Simulation summary

We ran DFT (r2SCAN) on HfSnSi2O8 [Immm] (remark: doubtful: it includes the strain energy of another functional's geometry) and found that its E_mix (ref. SnSiO4 and HfSiO4, both Cmmm) is 6.653 meV per atom.